Computed values

Compound  Case  Functional  Remark  ⁶⁷Zn NQCC (C_Q) [MHz]  Quadrupolar asymmetry parameter ηQ
glassy InGaZnO4  Zn atom (bonded to 4 O; 3.41 Å from the defect) at interstitial H (charge +1; as a hydroxyl; nearest metals Ga at 2.3 Å, Zn at 2.4 Å, Zn at 2.6 Å, In at 2.8 Å and In at 2.8 Å)  DFT-r2SCAN  such values missed their lab check; a learned potential made the glass; includes a lasting rearrangement of the glass  -14.3  0.33